[r2SCAN ΔSCF on r2SCAN+rVV10 geometries] pristine monoclinic HfO₂(1̄11), C atom (bonded to 3 H and N; one of 6 alike) of intact adsorbed SiH(NMe2)3, areal coverage of 0.76 per square nanometer (remark: not checked against measurements): ΔBE(C 1s) vs. C bonded to 3 H and N in SiH(NMe2)3(g) = -0.35 eV, ΔBE_initial(C 1s) vs. C bonded to 3 H and N in SiH(NMe2)3(g) = 0.84 eV, final-state contribution to the C 1s core-level shift vs. C bonded to 3 H and N in gas-phase SiH(NMe2)3 = -1.19 eV
[HSE06 ΔSCF on r2SCAN+rVV10 geometries] amorphous SiO2 with 2.1 OSiMe3 and 2.1 OH per nm², C atom (in C5H8O2; bonded to H and 2 C) of reacted acetylacetone (enol) (turned into C6H11O2 (with CH3 from the slab, on Si)), coverage 0.69 per nm² (remark: not checked against measurements; one small patch, and a learned potential made the glass; the surface is metastable, as it has a lower form; other products may be lower): C 1s core-level shift with respect to the C bound to H and 2 C atoms in gaseous Hacac = -1.37 eV